formula & space group & functional & formation energy per atom [eV/atom] & observed \\
\hline
ZrBeP2 & I-42d & r²SCAN & -0.52 & - \\
Ca2CuZn2P3 & P63/mmc & r²SCAN & -0.91 & - \\
tetragonal Y$_2$Rh & I4/mmm, No. 139 & r²SCAN & -0.56 & - \\
NiLiSbO4 & Pmc2_1, no. 26 & r²SCAN+U & -1.67 & - \\
rhombohedral (NO)(AsF$_6$) & R3, No. 146 & r²SCAN+rVV10 & -1.80 & - \\
tetragonal BaCaFe$_2$N$_2$ & P$\bar{4}$m2, No. 115 & r²SCAN & -0.58 & - \\
triclinic Cs$_2$SnTe$_3$ & P$\bar{1}$, No. 2 & HSE06 & -0.84 & - \\
Ta2Ru4CdGe & I41/amd & r²SCAN+rVV10 & -0.39 & - \\
trigonal Mg$_{12}$Ti$_3$CO$_{13}$N & P3m1, No. 156 & r²SCAN & -2.75 & - \\
FeB-type MnB & Pnma, No. 62 & r²SCAN & -0.47 & formation enthalpy -75.3 kJ/mol, or -0.39 eV/atom (orthorhombic, 298.15 K) \\
orthorhombic TlAu$_3$S$_2$ & Ima2, No. 46 & r²SCAN & -0.26 & - \\
orthorhombic PtSi$_2$ & Cmce, No. 64 & rev-vdW-DF2 & -0.41 & - \\
HfTa4WGa4 & P4/m & r²SCAN+rVV10 & -0.32 & - \\
Al2O & Fmmm & HSE06+D3 & -1.06 & - \\
rhombohedral Mg$_7$Ti$_9$N$_{16}$ & R$\bar{3}$m, No. 166 & r²SCAN & -1.62 & - \\
Hf4N5 & I4/m & r²SCAN & -1.85 & - \\
K4Pd & Cmcm & r²SCAN+rVV10 & 0.06 & - \\
orthorhombic PaTcGe & Pnma, No. 62 & r²SCAN & -0.54 & - \\
hexagonal CsVW$_2$S$_6$ & P$\bar{6}$2m, No. 189 & r²SCAN+rVV10 & -1.13 & - \\
tetragonal ZnBeS$_2$ & P$\bar{4}$m2, No. 115 & r²SCAN & -1.07 & - \\
LiSb3Te2 & P-3m1 & r²SCAN+rVV10 & -0.27 & - \\
Be2SiC2 & P42/nmc & r²SCAN & -0.11 & - \\
orthorhombic WMo$_2$O$_6$ & Pbcn, No. 60 & r²SCAN+U & -2.08 & - \\
tetragonal CuSiBO$_4$ & I$\bar{4}$, No. 82 & r²SCAN+U & -2.35 & - \\
tetragonal La$_3$Bi$_2$Te$_3$ & P4/nmm, No. 129 & PBEsol & -1.33 & - \\
monoclinic CaThNb$_2$O$_8$ & C2, No. 5 & r²SCAN & -3.39 & - \\
monoclinic BiHgSbS$_4$ & C2/m, No. 12 & r²SCAN+D4 & -0.35 & - \\
monoclinic CsW(O$_2$)F$_5$ & C2, No. 5 & r²SCAN+rVV10 & -2.57 & - \\
monoclinic Bi$_2$FeAlO$_6$ & Pc, No. 7 & r²SCAN+U & -1.93 & - \\
rhombohedral MgCd$_3$Te$_8$ & R$\bar{3}$, No. 148 & r²SCAN+rVV10 & -0.41 & - \\
AlTiTaO6 & P42nm & BEEF-vdW & -2.94 & - \\
tetragonal La$_2$O$_2$Te & I4/mmm, No. 139 & r²SCAN+rVV10 & -3.34 & - \\